Computed values

| compound | symmetry | system | functional | remark | result |
|---|---|---|---|---|---|
| RhAl | Pm$\bar{3}$m, No. 221 | Rh-rich by 0.2 at.% | r2SCAN + transition-state theory with r2SCAN vibrations | this method missed its lab check on diffusion in compounds; a lower path may exist | E$_a$ of the net-transport (non-tracer) diffusivity of Rh at 300 °C 3.13 eV; log10 of the mass-transport (non-tracer) diffusion coefficient of Rh in cm²/s at 100 °C -45.1; log10 of the mass-transport (non-tracer) diffusion coefficient of Rh in cm²/s at 300 °C -30.3; log10 of the mass-transport (non-tracer) diffusion coefficient of Rh in cm²/s at 400 °C -26.2; D$_0$ of Rh for net transport (not tracer diffusion) 0.002 cm²/s; activation volume for net-transport (non-tracer) diffusion of Rh -0.36 atomic volumes |
| RhSi | Pnma, No. 62 | Rh-rich by 0.2 at.% | PBEsol + transition-state theory with r2SCAN vibrations | the same calculation in r2SCAN missed its lab check on diffusion in compounds; a lower path may exist | local Arrhenius slope −k$_B$ ∂ln D/∂(1/T) at 300 °C for net-transport, non-tracer D of Rh along c 1.80 eV; log10 of the mass-transport (non-tracer) diffusion coefficient of Rh along the c axis in cm²/s at 100 °C -30.2; log10 of the mass-transport (non-tracer) diffusion coefficient of Rh along the c axis in cm²/s at 300 °C -21.7; log10 of the mass-transport (non-tracer) diffusion coefficient of Rh along the c axis in cm²/s at 400 °C -19.4 |
| Rh$_2$Si | Pnma, No. 62 | Si-rich by 0.2 at.% | PBEsol + transition-state theory with r2SCAN vibrations | the same calculation in r2SCAN missed its lab check on diffusion in compounds; a lower path may exist | local Arrhenius slope at 300 °C, as an activation energy, of the net-transport (not tracer) diffusivity of Rh in the a direction 1.77 eV; lg D of Rh parallel to a at 100 °C, mass-transport diffusivity rather than tracer diffusivity, D in cm² s⁻¹ -29.0; lg D of Rh parallel to a at 300 °C, mass-transport diffusivity rather than tracer diffusivity, D in cm² s⁻¹ -20.7; lg D of Rh parallel to a at 400 °C, mass-transport diffusivity rather than tracer diffusivity, D in cm² s⁻¹ -18.4 |
| Rh | Fm$\bar{3}$m, No. 225 | - | RPBE + transition-state theory with r2SCAN vibrations | the same calculation in r2SCAN missed its lab check on diffusion in compounds, but not in pure metals | E$_a$ of the net-transport (non-tracer) diffusivity of Rh at 300 °C 3.43 eV; log10 of the mass-transport (non-tracer) diffusion coefficient of Rh in cm²/s at 100 °C -46.1; log10 of the mass-transport (non-tracer) diffusion coefficient of Rh in cm²/s at 300 °C -29.9; log10 of the mass-transport (non-tracer) diffusion coefficient of Rh in cm²/s at 400 °C -25.4 |